Computed values

We ran r²SCAN+rVV10 on COS on the bare (010) surface of orthorhombic NiSi (Pnma, b the shortest lattice parameter) (coverage 0.89 per nm², intact) (remark: not checked against measurements; the thin slab distorts; the surface is metastable, as it has a lower form) and found that its adsorption energy (negative if bound) is -1.83 eV. When a defect pair of an interstitial H atom and an O vacancy in monoclinic ZrO2 (#14) (charge 0, at a 3-fold site of O, C1 symmetry, local vibrational mode: the highest of 2) is calculated with DFT (r2SCAN) (remark: the H fills the vacancy), the isotope shift of the harmonic wavenumber (D in place of the defect's H) is -398.1 cm-1 and the harmonic H/D wavenumber ratio (D in place of the defect's H) is 1.403. When Ir4YB4 (#86) (r2SCAN structure) is calculated with HSE06 + Boltzmann transport with a constant mean free path (remark: not checked against measurements), the transverse orbital magnetoresistance Δρ/ρ (averaged over three axes, with field times mean free path at 100 T nm) is 2.3 %, the transverse orbital magnetoresistance Δρ/ρ (averaged over three axes, with field times mean free path at 1000 T nm) is 58 %, the longitudinal orbital magnetoresistance Δρ/ρ (averaged over three axes, with field times mean free path at 100 T nm) is 1.2 % and the longitudinal orbital magnetoresistance Δρ/ρ (averaged over three axes, with field times mean free path at 1000 T nm) is 32 %. We ran RPBE on diffusion of Mo-site Pd via Mo vacancies in Mo (path: the lowest for long-range travel) (remark: the same calculation in PBEsol missed its lab check) and found that its lowest principal value of the saddle's elastic dipole less the ground state's orientation average (positive if it expands the crystal) is -3.4 eV, its middle principal value of the saddle's elastic dipole less the ground state's orientation average (positive if it expands the crystal) is 1.6 eV and its highest principal value of the saddle's elastic dipole less the ground state's orientation average (positive if it expands the crystal) is 4.0 eV. When Zn on In's site in wurtzite InN (P63mc) is calculated with hybrid DFT (HSE06) (remark: this method missed its lab check), the highest stable charge is 0.00 e and the lowest stable charge is -1 e. We ran DFT (r2SCAN) on an O atom (bonded to 2 In and 1 Ga; 3.10 Å from the defect) at an O vacancy holding two H (charge +2; as one H on metal and a hydroxyl; the missing O was bonded to 1 In, 1 Ga and 2 Zn; nearest metals Ga at 1.8 Å, Zn at 2.1 Å, In at 2.5 Å, Zn at 2.9 Å and Zn at 3.5 Å) in amorphous In-Ga-Zn oxide (In:Ga:Zn = 4:2:3) (remark: not checked against measurements; a learned potential made the glass; without the cell's charged background, about 0.2 eV higher per unit of positive charge; with the core hole its sign may differ) and found that its initial-state O 1s binding-energy shift (relative to its element's mean in the defect-free film) is 0.15 eV and its initial-state O 1s binding-energy shift (relative to the same atom without the defect) is 0.16 eV. We ran DFT (r2SCAN) on an interstitial H atom in V2N (#162) (most stable site, H next to 6 V and 2 N) and found that its shortest H-V distance is 2.01 Å, its shortest H-N distance is 2.31 Å and its distance of H from the nearest ideal V site is 2.01 Å. When a Cu-for-Ge substitution in ordered Ge0.25Si0.75 (#115) (an ordered alloy) is calculated with r²SCAN with HSE06 band edges (remark: less sure for a partly filled d or f shell; this method missed its lab check), the transition level above valence band (0/-1) is 0.47 eV and the transition level below conduction band (0/-1) is 0.45 eV. When Nd-doped m-HfO2 (P21/c), 18.8 cat% Nd, with 4.69% compensating O vacancies (stress-free, one quasi-random Hf26Nd6O61 cell) is calculated with DFT-PBEsol (remark: not checked against measurements), the shortest edge of the pseudocubic cell is 5.193 Å, the middle edge of the pseudocubic cell is 5.236 Å and the longest edge of the pseudocubic cell is 5.323 Å. When the etch step (*Si)(*SiF)2SiF + H2O(g) + H2O(g) → (*Si)(*SiF)2Si(OH) + HF(g) + H2O(g) (H2O replacing F, with a second H2O as the proton's relay) on F-terminated Si(110) (one F per surface Si atom) (1.25 nm² cell) is calculated with r²SCAN+rVV10 (remark: so low a frequency is only rough), the lower bound on the transition state's imaginary frequency is 159 cm-1. When the gas-phase reaction MoF6 + cyclo[NHSiH2NHSiH2] → Mo(cyclo[NSiH2NHSiH2])F5 + HF (second reactant: a molecular model of a silazane ring of two Si; surface modeled: silicon nitride) is calculated with ωB97M-V//ωB97X-D3(BJ) (remark: not checked against measurements; a structure keeps a stray imaginary mode), the reaction enthalpy at 298 K is 2.8 kJ/mol, the Gibbs energy of reaction at 100 °C and 1 bar is 4.9 kJ/mol, the Gibbs energy of reaction at 200 °C and 1 bar is 6.2 kJ/mol, the Gibbs energy of reaction at 300 °C and 1 bar is 7.5 kJ/mol and the Gibbs energy of reaction at 400 °C and 1 bar is 8.9 kJ/mol. We ran DFT-PBEsol on antipolar o-Hf0.5Zr0.5O2 (Pbca) with 6.25% Gd cation substitution compensated by 1.56% vacancies on the O sublattice (clamped to the polar phase's (001) plane at +1% biaxial strain, in its own lowest orientation, one quasi-random Hf15Zr15Gd2O63 cell) (remark: not checked against measurements) and found that its energy relative to the polar Pca21 film is -12.9 meV per formula unit. When the wurtzite polymorph of ZnO with Se substituting for 4.17 of every 100 anions (stress-free, Zn48O46Se2 cell) is calculated with DFT-PBEsol (remark: the same calculation in HSE06 missed its lab check), the theoretical band gap (counting any defect levels) is 0.63 eV. We ran hybrid DFT (HSE06) on interstitial Au in 4H-SiC (P63mc) (net spin 0 μB at charge +1 and 1 μB at charge 0, in a metastable form at charge +1) (remark: one charge is never the lowest (negative U)) and found that its mass-weighted displacement ΔQ between the charge states (+1/0) is 3.48 amu^½ Å and its largest displacement of an atom between the charge states (+1/0) is 0.26 Å. We ran optB88-vdW//rev-vdW-DF2 on the SiO/Rh(111) adsorption system (remark: the same calculation in rev-vdW-DF2 missed its lab check on binding energies) and found that its harmonic free energy of adsorption at 10 Pa (200 °C) is -1.64 eV, its harmonic free energy of adsorption at 10 Pa (300 °C) is -1.41 eV and its harmonic free energy of adsorption at 10 Pa (400 °C) is -1.17 eV. When the gas-phase electron-impact dissociative ionization WO(NH2)2 + e⁻ → NH2⁺ + WO(NH2) + 2e⁻ is calculated with CCSD(T)//ωB97X-D3(BJ) (remark: not checked against measurements; some of this molecule's thresholds have a large triples correction), the thermochemical threshold energy at 0 K is 15.75 eV. We ran r²SCAN-D4//ωB97X-D3(BJ) on the vapor-phase conversion of RhCl(CO)2 and SiH(CH3)3 into RhH(CO)2 and SiCl(CH3)3 by exchange of ligands (remark: not checked against measurements) and found that its transition-state enthalpy at 298 K (relative to the separated reactants, singlet path, step 1 of 2) is -98.9 kJ/mol. When SiBr2I adsorbate on NbSi2(10-12), Si-terminated is calculated with rev-vdW-DF2, the shortest bond from adsorbate Si to surface Nb is 2.57 Å, the shortest bond from adsorbate I to surface Si is 3.04 Å, the shortest bond from adsorbate I to surface Nb is 3.10 Å, the longest Br-Si bond length within the adsorbate is 2.29 Å and the Si-I bond length within the adsorbate is 2.73 Å. When interstitial H near the Si3N4/Si(001) interface (0.3 Å into the Si from interface 2, bonded to 1 N at charge +1, bonded to 1 Si at charge -1) is calculated with hybrid DFT (HSE06) (remark: one site in one model; the H stays a proton, with its electrons on the stack's own atoms), the net spin moment (charge state 0) is 1 μB, the length of the H atom's shortest bond, to N (charge state 0) is 1.014 Å, the intrinsic atomic orbital (IAO) charge of the H atom (charge state 0) is 0.30 e and the largest Hirshfeld spin of one atom, on Si (charge state 0) is 0.44 μB. When diamond-cubic Si (Fd-3m) with 3.12% of its atoms replaced by C (1.5×10²¹ cm⁻³) (periodic array of neutral dopants, at the undoped r2SCAN lattice, no spin-orbit coupling) is calculated with LAK on r²SCAN geometries (remark: not checked against measurements), the shift of the valence band edge on doping (aligned at the host's cores) is 0.006 eV, the spectral weight kept by the valence band edge is 93 %, the share of the valence band edge on C is 2.7 %, the shift of the conduction band edge on doping (aligned at the host's cores) is 0.016 eV, the spectral weight kept by the conduction band edge is 93 % and the share of the conduction band edge on C is 3.3 %. When the gas-phase reaction Ir(MeCp)(chd) + H2 → IrH(chd) + MeCpH (chd: 1,3-cyclohexadiene) is calculated with ωB97M-V//PBE0-D3(BJ) (remark: not checked against measurements), the reaction enthalpy at 298 K is 252.6 kJ/mol, the Gibbs energy of reaction at 298 K and 1 bar is 229 kJ/mol, the Gibbs energy of reaction at 500 K and 1 bar is 212 kJ/mol and the Gibbs energy of reaction at 700 K and 1 bar is 197 kJ/mol. When a vacancy on the O sublattice at the 180° ferroelectric domain wall on (010) in polar orthorhombic (Pca2₁) HfO2 (with the tetragonal pattern reversed and the polar layers in register, which is locally Pbca, charge 0, defect at (0.25, 0.75, 0.25) of the non-polar parent's cell, 3-fold O site, one defect per 106 Å² of wall, wall moving with oxygen crossing the cation plane) is calculated with LDA on r²SCAN+rVV10 geometries (remark: not checked against measurements), the barrier for the wall to step through the defect (easier direction) is 1.293 eV, the barrier for the wall to step through the defect (harder direction) is 1.355 eV, the highest overall climb for the wall to pass the defect (easier direction) is 1.576 eV, the highest overall climb for the wall to pass the defect (harder direction) is 1.591 eV and the barrier for the same area of wall without the defect is 1.542 eV. We ran DFT (r2SCAN) on an In atom (with a share of the trapped electrons; neighbours O at 2.16, 2.22, 2.31 and 2.41 Å; nearest metal In at 3.19 Å; 1.85 Å from the defect) at an O vacancy (charge 0; the missing O was bonded to 3 In; nearest metals In at 1.9 Å, In at 2.0 Å, In at 2.3 Å, In at 3.5 Å and In at 3.8 Å) in amorphous In-Ga-Zn oxide (In:Ga:Zn = 10:1:1) (remark: a learned potential made the glass; it may ionize in a larger cell) and found that its gain of s electrons in the atom's sphere (relative to the same atom without the defect) is 0.15. We ran PBE0-D3(BJ)//ωB97X-D3(BJ) on gaseous WCp2H2 (name: bis(cyclopentadienyl)dihydridotungsten) (remark: not checked against measurements) and found that its vertical ionization energy is 6.19 eV and its adiabatic ionization energy is 6.05 eV.